Simulation summary

Q: What does r²SCAN give for triclinic TlRh5S8 (space group P-1)?
A: The calculated band gap is 0.55 eV.

Q: What does r²SCAN give for orthorhombic Ti3NbN4 (space group Cmmm)?
A: The calculated band gap is 0.00 eV.

Task: estimate the HSE result for CO2 (space group R-3m).
Answer: calculated band gap 8.49 eV

Q: What does HSE give for triclinic C10H8B2F2 (space group P-1)?
A: The calculated band gap is 2.02 eV.